Simulation summary

Calculations on interstitial H next to interstitial H in MgO (Fm-3m) (in its lowest form at each charge) with HSEsol (remark: not checked against measurements) yield a relaxation volume (charge 0) of 12.7 Å³, a slope of the formation energy with tensile biaxial strain in the (001) plane (charge 0) of -192 meV/%, a slope of the formation energy with tensile strain under uniaxial stress along [110] (charge 0, minimum over orientations) of -114 meV/% and a slope of the formation energy with tensile strain under uniaxial stress along [110] (charge 0, maximum over orientations) of -65 meV/%.

Calculations on a Zn substitutional on Ga neighboring a Ga vacancy in GaN (at the energy minimum of the migration path) with PBEsol (remark: the pair may not be bound; a rival form or path lies close; not checked against measurements) yield a relaxation volume (charge -4, Fermi level at the valence band top) of 6.9 Å³ and a relaxation volume (charge -4, Fermi level at the conduction band bottom) of -15.5 Å³.

With RPBE, we obtain for a Li substitutional in Mo (remark: the same calculation in PBEsol missed its lab check) a relaxation volume of -2.7 Å³, a slope of the formation energy with tensile biaxial strain in the (110) plane of 46 meV/% and a slope of the formation energy with tensile strain under uniaxial stress along [100] of 21 meV/%.

Calculations on Nb on Mo's site in alpha-MoSi2 (I4/mmm) with PBEsol (remark: not checked against measurements) yield a relaxation volume of 3.1 Å³, a slope of the formation energy with tensile biaxial strain in the (001) plane of -30 meV/% and a slope of the formation energy with tensile strain under uniaxial stress along [100] of -11 meV/%.

Calculations on an As substitutional on Si neighboring the H interstitial in 4H-SiC (lowest-energy configuration for each charge state) with DD-r2SCAN (remark: not checked against measurements) yield a relaxation volume (charge 0) of 4.4 Å³, a slope of the formation energy with tensile biaxial strain in the (001) plane (charge 0) of -118 meV/%, a slope of the formation energy with tensile strain under uniaxial stress along [100] (charge 0, minimum over orientations) of -53 meV/% and a slope of the formation energy with tensile strain under uniaxial stress along [100] (charge 0, maximum over orientations) of -35 meV/%.

With HSE06, we obtain for a N substitutional on O in HfO2 (Pca21) (lowest-energy configuration for each charge state) (remark: not checked against measurements) a relaxation volume (charge -1, Fermi level at the valence band top) of 2.7 Å³, a relaxation volume (charge -1, Fermi level at the conduction band bottom) of 1.3 Å³, a slope of the formation energy with tensile biaxial strain in the (001) plane (charge -1, Fermi level at the valence band top) of -33 meV/% and a slope of the formation energy with tensile strain under uniaxial stress along [100] (charge -1, Fermi level at the valence band top) of 15 meV/%.

With RPBE, we obtain for a Zn substitutional on Al in L12 ScAl3 (remark: not checked against measurements) a relaxation volume of -0.7 Å³, a slope of the formation energy with tensile biaxial strain in the (001) plane (minimum over orientations) of 2 meV/%, a slope of the formation energy with tensile biaxial strain in the (001) plane (maximum over orientations) of 8 meV/%, a slope of the formation energy with tensile strain under uniaxial stress along [100] (minimum over orientations) of 1 meV/% and a slope of the formation energy with tensile strain under uniaxial stress along [100] (maximum over orientations) of 5 meV/%.

Calculations on Pt on Ni's site in NiSi (Pnma) with r²SCAN yield a relaxation volume (192-site supercell) of 7.0 Å³, a distance from the defect atom to the nearest Si atom of 2.36 Å and a Bader charge of the Pt defect atom of -1.71 e.